DFT results

Calculations on the (001) surface of CuGeAsTe (C2/m) with r2SCAN+rVV10 yield a molecular adsorption energy of H2O with the functional used of -0.26 eV.
Calculations on cubic CeO16Th7(111) surface (Fm-3m) with DFT-r2SCAN yield a molecular adsorption energy of H2O with the functional used of -0.70 eV.
With DFT-r2SCAN, we obtain for monoclinic Ga12O17(100) surface (C2/m) a molecular adsorption energy of H2O with the functional used of -0.87 eV.